At the r²SCAN+rVV10 level, CaTe (calcium telluride) (P63/mmc) shows a modulus of rigidity of 27 GPa and a Young's modulus of 66 GPa.

According to HSE06, Sr2BiInS5 (Cmc21) has a calculated direct band gap of 2.73 eV and a calculated band gap in the presence of spin-orbit coupling of 2.00 eV.